First-principles data

1. zinc titanium nitride [No. 122]: PET-OMat-S (machine-learned potential) C$_{44}$ 76.92 GPa, Poisson's ratio ν$_{H}$ in the Hill approximation 0.334, speed of sound (longitudinal, polycrystalline) 6.910 km/s, polycrystalline transverse sound velocity 3.451 km/s, elastic-constant Debye temperature T$_{D}$ 499.4 K
2. Rb$_{2}$TeBr$_{4}$I$_{2}$ [No. 12]: MACE-MPA-0 (machine-learned potential) volume per atom 41.8 Å³/atom
3. Ba$_{2}$LuFeO$_{6}$ [No. 225]: HSE06 (remark: not the ground state) volume per atom 13.4 Å³/atom
4. GaAl$_{2}$Sb$_{3}$ [No. 31]: PBEsol ΔE$_{f}$ -0.12 eV/atom
5. Ga4P2AsSb [P3m1], +2% uniaxial strain along [1-100], other dimensions held: SG4 computed band-gap energy 0.00 eV
6. ordered Ga$_{0.2}$Al$_{0.8}$Sb [No. 119]: r2SCAN0 computed min. direct gap 2.213 eV [lab value: Ga0.2Al0.8Sb (alloy, F-43m): band gap = 1.49 eV (300 K, cast ingot, p-type 8.6e17 to 2.8e18 cm-3, optical)]
7. Nb$_{2}$Se$_{5}$ [No. 12]: r2SCAN (remark: doubtful: it relaxed to a cell whose proportions differ from the given one's by over 8%) m$_{e}$* 0.52 m₀
8. ZrSn2S3Se3 [P3m1]: LDA (VWN) (remark: doubtful: the gap is so narrow that the bands may be crossed or inverted) computed min. direct gap 0.658 eV
9. La$_{2}$GaNiO$_{6}$ [No. 148]: PBEsol+SOC net spin moment 0.10 μB/atom
10. Au2ZnSnTe4 [I-42m]: optB88-vdW (remark: doubtful: it includes the strain energy of another functional's geometry) ΔE$_{f}$ -0.12 eV/atom
11. TiPt4Al3 [I4/mmm], on the lattice of TiRu4Al3: MACE-MPA-0 (machine-learned potential) (remark: without LO-TO splitting) highest Γ-point phonon frequency 367 cm-1
12. BaAu$_{3}$Si [No. 160]: LDA density of states within about 0.2 eV of the Fermi energy 0.315 states/eV per atom
13. RhNiP [No. 216]: PBEsol+DMFT largest long-lived d-shell local moment in the paramagnetic state 0.058 Bohr magnetons, largest instantaneous d-electron local moment 1.201 Bohr magnetons, quasi-particle mass in units of the bare band mass 1.188
14. MoGeO$_{2}$ [No. 12]: HSE06 ΔE$_{f}$ -1.11 eV/atom
15. lanthanum dibromide [No. 160], +2.4% biaxial strain parallel to (0001), zero out-of-plane strain: HSE06+D3(BJ) computed band-gap energy 0.00 eV
16. Mn3Te4 [R-3m]: rVV10 volume per atom 26.0 Å³/atom
17. Au$_{3}$PS$_{4}$ [No. 121]: r2SCAN computed band-gap energy 0.00 eV
18. PdTl2F6 [Fm-3m], -2.25% uniaxial strain along [110]: PBEsol volume per atom 17.1 Å³/atom
19. Rh$_{3}$IrAl$_{4}$ [No. 123]: PBEsol (remark: without LO-TO splitting) highest Γ-point phonon frequency 423 cm-1
20. Pb$_{3}$SiGe$_{4}$ [No. 38]: optB88-vdW density of states within about 0.2 eV of the Fermi energy 0.211 states/eV per atom
21. AgCu$_{2}$Pt [No. 187]: EAM (force field) lowest Γ-point phonon frequency excluding acoustic modes (imaginary reported as negative) 40.02 cm-1
22. Mg$_{5}$Gd [No. 10]: PBEsol unit-cell edge length a 4.662 angstrom, b 4.783 angstrom, cell parameter along the c axis 6.928 angstrom, mass density 3.180 g/cc, nearest-neighbor distance averaged over all atoms 3.134 angstrom, Gd–neighbour distance averaged over the 12 closest atoms 3.280 angstrom
23. hafnium trisulfide [No. 11], uniaxial strain ε = -1.5% along [010]: rev-vdW-DF2 volume per atom 20.2 Å³/atom
24. ordered Sr$_{2}$Zn$_{0.5}$Cd$_{0.5}$Bi$_{2}$ [No. 8], biaxial ε$_{∥}$ = +2.4%, (001) plane: r2SCAN+rVV10 computed band-gap energy 0.27 eV
25. Sr$_{5}$BaO$_{6}$ [No. 12]: HSE06 computed min. direct gap 4.422 eV
26. CsRbLi4BiSb [Pmm2]: PBEsol (remark: doubtful) hole effective mass m$_{h}$* harmonically averaged over directions 0.256 m₀
27. SrLaCuGa [No. 216], at the lattice parameters of CaLaCuGa: r2SCAN computed band-gap energy 0.00 eV
28. ordered Mg$_{0.25}$Zn$_{0.75}$S$_{0.5}$Se$_{0.5}$ [No. 160]: r2SCAN unit-cell edge length a 3.946 angstrom, cell parameter along the c axis 38.98 angstrom, mass density 4.193 g/cc, nearest-neighbor distance averaged over all atoms 2.401 angstrom, smallest first-neighbour distance of sulfur 2.333 angstrom, longest S bond length in the first coordination shell 2.452 angstrom
29. VCr [No. 15]: LDA density of states within about 0.4 eV of the Fermi energy 0.876 states/eV per atom
30. Ca$_{2}$Fe$_{4}$B$_{4}$ON [No. 65]: PBEsol incompressibility 192 GPa
31. silver thioarsenate [No. 121]: r2SCAN ΔE$_{f}$ -0.16 eV/atom
32. ordered Zr$_{0.25}$Ti$_{0.75}$AgIn [No. 215]: SG4 ΔE$_{f}$ 0.06 eV/atom